| Compound | Space group | Functional | Photon-energy span of the optically clear window above the lowest-lying plasmon mode [eV] | Hyperbolic bandwidth [eV] | C* (CIE L*C*h) | CIE 1976 lightness (L*) | Redness (a*) | b* color value (+ yellow, − blue) |
|---|---|---|---|---|---|---|---|---|
| Li3MgHf8Zr4N16 | Fmm2 | r2SCAN meta-GGA | 0.86 | 0.39 | 25 | 48 | 25 | -2 |